Within EAM (force field), the (010) surface plane of AlCu (space group No. 11) (8.0 Å thick film) is found to have a specific surface energy of 1.3 J/m^2.

Within HSE03, Y2Ta2C3 (space group No. 2) is found to have a near-Fermi-level density of states (DOS, window half-width ≈ 0.4 eV) of 0.344 states/eV per atom.

The (001) surface plane of La3FeC3 (space group No. 63) (13.6 Å thick film) was studied in HSE03, where its calculated electronic band gap equals 0.0 eV.

Within HISS+SOC, a nanosheet of HfZr2S3Se3 (space group No. 146) (2-layer-thick film) (remark: doubtful) is found to have an electron affinity of 5.1 eV.

InAl2P3 (space group No. 9) was studied in WC (remark: doubtful: it includes the strain energy of another functional's geometry), where its enthalpy of formation equals -0.5 eV atom⁻¹.

A Sn_Ge center in HfRh6Ge3P (space group No. 187) (site fraction 1/9) was studied in TM, where its near-Fermi-level density of states (DOS, window half-width ≈ 0.4 eV) equals 0.469 states/eV per atom.

The (110) surface plane of LaYNi2Ge4 (space group No. 38) (5.9 Å thick film) was studied in HSE06, where its E_vac − E_F equals 3.8 eV.

Within HSE06, Mg3CdSe4 (space group P-43m) is found to have a calculated density of 3.854 g cm⁻³, an avg. NN distance r_NN of 2.589 Å, a lattice parameter a of 6.000 Å, an average distance from Cd to its 4 nearest neighbors of 2.655 Å and an average distance from Mg to its 4 nearest neighbors of 2.579 Å.

A Ga_Si center in Ta2Co3Si (space group No. 194) (site fraction 1/6) was studied in HSE06, where its substitutional energy equals 1.4 eV.

Within HSE12, the (010) surface plane of beta-SrHN (5.8 Å thick film) is found to have a calculated electronic band gap of 1.8 eV.

Within SOGGA, Hf5TaFe4 (space group No. 123) is found to have a near-Fermi-level density of states (DOS, window half-width ≈ 0.2 eV) of 0.584 states/eV per atom.

An In_Ge center (site 2 of 2) in Ge2Si3C3 (space group No. 6) (site fraction 1/8) was studied in HISS, where its near-Fermi-level density of states (DOS, window half-width ≈ 0.4 eV) equals 0.100 states/eV per atom.

A neutral Sr interstitial in SrIrRhO6 (space group P312) (27-atom cell, from the pure elements) was studied in r2SCAN, where its defect formation energy equals -3.2 eV.

Within r²SCAN+D3(BJ)-ATM+SOC, Sr2Cu2ScAlN2 (space group No. 74) (remark: doubtful: it includes the strain energy of another functional's geometry) is found to have an enthalpy of formation of -0.6 eV atom⁻¹.

Within PBEsol, a neutral Mg vacancy in MgPtAl (space group Pnma) (24-atom cell) is found to have a near-Fermi-level density of states (DOS, window half-width ≈ 0.4 eV) of 0.364 states/eV per atom.

A neutral N_i center in HC2N3 (space group No. 36) (48-atom supercell) was studied in optB86b-vdW, where its total magnetization of the cell equals 1 μB and its highest spin magnetic moment among all atomic sites equals 0.486 μB.

Within HSE06, a neutral Va_P center (site 2 of 6) in In6AlP6As (space group No. 160) (42-atom supercell) is found to have a calculated occupied-unoccupied gap of 0.000 eV and a highest spin magnetic moment among all atomic sites of 0.118 μB.

A neutral Va_Na center in NaIrS2 (space group No. 166) (28-atom supercell, referenced to the pure elements) was studied in rev-vdW-DF2 (remark: doubtful: it includes the strain energy of another functional's geometry), where its defect formation energy equals 1.8 eV.

A Co_Cr center in CrIr7 (space group No. 225) (site fraction 1/4) was studied in r2SCAN (remark: doubtful), where its total magnetization of the cell equals 8.147 μB.

Ge3Si7C2 (space group Cm) was studied in r2SCAN, where its lattice parameter a equals 12.09 Å, its b equals 3.617 Å and its lattice parameter c equals 10.33 Å.

A Na_Hf center in HfGeO4 (space group No. 15) (site fraction 1/4) was studied in mBEEF (remark: doubtful: it includes the strain energy of another functional's geometry), where its substitutional energy equals 12.0 eV.

Within HISS, the (110) surface plane of Ta8Co (space group No. 139) (6.8 Å thick film) (remark: doubtful: it includes the strain energy of another functional's geometry) is found to have a specific surface energy of 3.0 J/m^2.

Within HSE06, RhNiCu2Al4 (space group No. 38) is found to have a near-Fermi-level density of states (DOS, window half-width ≈ 0.4 eV) of 0.251 states/eV per atom.

Ag3AuAl2 (space group No. 38) was studied in MACE-MPA-0 (machine-learned potential), where its frequency of the highest optical mode at Γ in the computed cell equals 228.4 cm-1 and its ΔE_mix vs. I4/mmm Au2Al and I4/mmm Ag2Al equals -16.12 meV/atom.

The (110) surface plane of Pb4SnS5 (space group No. 87) (19.7 Å thick film) was studied in r2SCAN, where its specific surface energy equals 0.3 J/m^2.

Within AM05, a Ru_Ir center (site 2 of 2) in Zr4MoIr3 (space group No. 139) (site fraction 1/12) is found to have a near-Fermi-level density of states (DOS, window half-width ≈ 0.4 eV) of 0.496 states/eV per atom.

Within MS1, a Se_Cl center in LiH2OCl (space group No. 51) (site fraction 1/8) (remark: doubtful: it includes the strain energy of another functional's geometry) is found to have a substitutional energy of 3.1 eV.

The (110) surface of Hf3Cu (space group P4/mmm) (11.0 Å film) was studied in rev-vdW-DF2 (remark: doubtful: it includes the strain energy of another functional's geometry), where its specific surface energy equals 2.0 J/m^2.

As substituting for S (6-fold site) in CsUCuS3 (space group Cmcm) (1 in 18) was studied in SevenNet-0 (machine-learned potential), where its substitutional energy equals 1.8 eV.

Pb4SnSe2Te3 (space group No. 44) was studied in PET-OMat-S (machine-learned potential), where its cell volume per atom equals 33 A^3/atom.

Within PBEsol, the (11-20) surface plane of RhCo5Ni (space group No. 160) (5.0 Å thick film) is found to have an E_vac − E_F of 4.5 eV.

A (001) thin film of NiCu (roughly 12 angstroms thick) was studied in LDA, where its magnetic moment equals 0.1 Bohr magnetons per atom.